1. Ca<sub>6</sub>SnO<sub>8</sub> [Fm-3m, cubic]: r²SCAN+U, scaled to measurement energy of Mn²⁺'s emission from r2SCAN+U 2.05 eV
2. Cs<sub>4</sub>Mg<sub>3</sub>Cl<sub>10</sub> [I4/mmm, tetragonal]: r²SCAN+U, scaled to measurement energy of Mn²⁺'s emission from r2SCAN+U 2.21 eV
3. Zn(BF4)F [C2/c]: r²SCAN+U, scaled to measurement energy of Mn²⁺'s emission from r2SCAN+U 2.13 eV
4. Mg3CdS4 [P-43m]: r²SCAN+U, scaled to measurement energy of Mn²⁺'s emission from r2SCAN+U 2.28 eV
5. calcium metastannate (CaSnO<sub>3</sub>) [Pnma, orthorhombic]: r²SCAN+U, scaled to measurement energy of Mn²⁺'s emission from r2SCAN+U 2.01 eV
6. CaGeO3 wollastonite [P-1]: r²SCAN+U, scaled to measurement energy of Mn²⁺'s emission from r2SCAN+U 1.98 eV
7. Sr<sub>2</sub>MgTeO<sub>6</sub> [C2/m, monoclinic]: r²SCAN+U, scaled to measurement energy of Mn²⁺'s emission from r2SCAN+U 2.04 eV
8. Mg<sub>3</sub>NF<sub>3</sub> [Pm-3m, cubic]: r²SCAN+U, scaled to measurement energy of Mn²⁺'s emission from r2SCAN+U 1.86 eV
9. Zn<sub>3</sub>BeSe<sub>4</sub> [P-43m, cubic]: r²SCAN+U, scaled to measurement energy of Mn²⁺'s emission from r2SCAN+U 2.09 eV
10. Cd3ClF5 [P2/m]: r²SCAN+U, scaled to measurement energy of Mn²⁺'s emission from r2SCAN+U 2.05 eV
11. Mg<sub>2</sub>ZnS<sub>3</sub> [Cmc2<sub>1</sub>, orthorhombic]: r²SCAN+U, scaled to measurement energy of Mn²⁺'s emission from r2SCAN+U 2.34 eV
12. CaZn<sub>2</sub>F<sub>6</sub> [Pnma, orthorhombic], ion: Mn2+: r²SCAN+U, scaled to measurement energy of Mn²⁺'s emission from r2SCAN+U 2.066 eV
13. paralstonite barium calcium carbonate: r²SCAN+U, scaled to measurement energy of Mn²⁺'s emission from r2SCAN+U 2.03 eV
14. Tl<sub>2</sub>Zn<sub>3</sub>F<sub>8</sub> [R-3m, rhombohedral]: r²SCAN+U, scaled to measurement energy of Mn²⁺'s emission from r2SCAN+U 1.96 eV
15. ilmenite-type zinc metagermanate [R-3, rhombohedral]: r²SCAN+U, scaled to measurement energy of Mn²⁺'s emission from r2SCAN+U 1.90 eV
16. calcium magnesium nitride (CaMg<sub>2</sub>N<sub>2</sub>) [P-3m1, trigonal]: r²SCAN+U, scaled to measurement (remark: relaxed in a mixed state, so perhaps too high) energy of Mn²⁺'s emission from r2SCAN+U 1.76 eV
17. CdSb2O4 [P42/mbc]: r²SCAN+U, scaled to measurement energy of Mn²⁺'s emission from r2SCAN+U 1.76 eV
18. Mg<sub>2</sub>ZnO<sub>3</sub> [P-3m1, trigonal], ion: Mn2+, site: Mg: r²SCAN+U, scaled to measurement energy of Mn²⁺'s emission from r2SCAN+U 1.693 eV
19. KCd(OCN)<sub>3</sub> [Pnma, orthorhombic]: r²SCAN+U, scaled to measurement energy of Mn²⁺'s emission from r2SCAN+U 1.73 eV
20. SrTa<sub>4</sub>O<sub>11</sub> [P6<sub>3</sub>22, hexagonal]: r²SCAN+U, scaled to measurement energy of Mn²⁺'s emission from r2SCAN+U 2.08 eV
21. dipotassium tetrabromozincate (K<sub>2</sub>ZnBr<sub>4</sub>) [P2<sub>1</sub>/m, monoclinic]: r²SCAN+U, scaled to measurement energy of Mn²⁺'s emission from r2SCAN+U 2.31 eV
22. tilasite (CaMg(AsO<sub>4</sub>)F): r²SCAN+U, scaled to measurement energy of Mn²⁺'s emission from r2SCAN+U 1.83 eV
23. strontium magnesium diphosphate (SrMgP<sub>2</sub>O<sub>7</sub>) [P2<sub>1</sub>/c, monoclinic]: r²SCAN+U, scaled to measurement energy of Mn²⁺'s emission from r2SCAN+U 1.84 eV
24. Ca<sub>3</sub>Zn<sub>3</sub>Te<sub>2</sub>O<sub>12</sub> garnet: r²SCAN+U, scaled to measurement energy of Mn²⁺'s emission from r2SCAN+U 2.25 eV
25. Ca<sub>2</sub>Sb<sub>2</sub>S<sub>5</sub> [P2<sub>1</sub>/c, monoclinic]: r²SCAN+U, scaled to measurement energy of Mn²⁺'s emission from r2SCAN+U 1.81 eV
26. Ca2MgTeO6 [P21/c]: r²SCAN+U, scaled to measurement energy of Mn²⁺'s emission from r2SCAN+U 1.93 eV
27. CaAs<sub>2</sub>O<sub>6</sub> [P-31m, trigonal]: r²SCAN+U, scaled to measurement energy of Mn²⁺'s emission from r2SCAN+U 2.39 eV
28. Ca3Ga2Si3O12 [Ia-3d]: r²SCAN+U, scaled to measurement energy of Mn²⁺'s emission from r2SCAN+U 2.13 eV
29. ZnBeGe2N4 [I-4]: r²SCAN+U, scaled to measurement energy of Mn²⁺'s emission from r2SCAN+U 2.17 eV
30. K<sub>2</sub>ZnBr<sub>3</sub>Cl [P2<sub>1</sub>/m, monoclinic]: r²SCAN+U, scaled to measurement energy of Mn²⁺'s emission from r2SCAN+U 2.29 eV
31. hexagonal rubidium magnesium trifluoride [P6<sub>3</sub>/mmc, hexagonal]: r²SCAN+U, scaled to measurement energy of Mn²⁺'s emission from r2SCAN+U 2.10 eV
32. CaMg2F6 [C2/m]: r²SCAN+U, scaled to measurement energy of Mn²⁺'s emission from r2SCAN+U 2.02 eV